DFT results

compound & symmetry & case & method & remark & workfunction [eV] \\
\hline
CaTi2N3 & Immm & (010) surface, 8.3 Å film & PBEsol & - & 2.95 \\
Co2Cu5 & C2/m & (100) surface, 8.2 Å film & HSE06 & - & 4.35 \\
(110) Mn$_{4}$Fe$_{2}$PtNi$_{3}$ surface & No. 99 & 6.0 Å thin film & HISS & doubtful & 4.23 \\
(100) TiPd$_{2}$Sn surface & No. 139 & 8.5 Å thin film & PBEsol & - & 4.49 \\
(11$\bar{2}$0) ScInAl surface & No. 187 & 7.0 Å thin film & N12-SX & - & 4.11 \\
CuInSn & - & film, in (101) orientation,, film thickness ~11 Å, {111}-oriented with respect to the parent cubic axes, Pd in place of the outermost In & PBEsol & - & 4.39 \\
(010) In$_{5}$P$_{2}$Sb$_{3}$ surface & No. 71 & 8.7 Å thin film & LDA & - & 4.85 \\
(100) Ti$_{5}$Cu surface & No. 65 & 4.0 Å thin film & optB88-vdW & - & 3.82 \\
(100) Ni$_{2}$CuIn surface & No. 139 & 7.7 Å thin film & PBEsol & - & 4.56 \\
La4Te3S & R-3m & (11-20) surface, 8.7 Å film & r²SCAN & - & 2.61 \\
(001) PtCu$_{2}$ surface & No. 141 & 5.6 Å thin film & HSE12s & - & 5.24 \\
(110) TiIrZnGa surface & No. 216 & 8.6 Å thin film & r2SCAN+SOC & - & 4.52 \\
AuAgIn & - & film, in (001) orientation,, film thickness ~9 Å & HSEsol & - & 4.57 \\
(100) MnNiCu$_{2}$ surface & No. 119 & 7.2 Å thin film & r²SCAN & - & 4.29 \\
(10$\bar{1}$0) Sc$_{2}$Ni$_{3}$Zn surface & No. 194 & 12.9 Å thin film & r²SCAN & - & 3.49 \\
(010) BaPtZn$_{3}$ surface & No. 36 & 12.0 Å thin film & HISS & - & 2.86 \\
(010) ZrCuSn surface & No. 62 & 4.3 Å thin film & r²SCAN & - & 4.23 \\
(100) SrNiSi$_{3}$ surface & No. 107 & 8.3 Å thin film & HSE06 & - & 3.82 \\
InSnSe$_{3}$ & - & neutral Sn vacancy (VSn) in a sheet, supercell of 30 atoms & PBEsol & - & 5.75 \\
Ti$_{3}$WRu$_{2}$ & - & film, in (110) orientation,, film thickness ~9 Å & MS-B86bl & - & 4.49 \\
Ta$_{3}$CSe$_{3}$ & - & neutral Ta vacancy (VTa) in a sheet, supercell of 28 atoms & r2SCAN+D3(BJ) & doubtful & 5.07 \\
TaPd3 & P63/mmc & (0001) surface, 11.5 Å film & r2SCAN+SOC & - & 4.79 \\
LaFe$_{2}$Si & - & film, in (11$\bar{2}$0) orientation,, film thickness ~8 Å, plane indexed on the ordered lattice & PBEsol & - & 3.60 \\
Ti$_{4}$FeNi & - & film, in (110) orientation,, film thickness ~8 Å & WC & - & 3.64 \\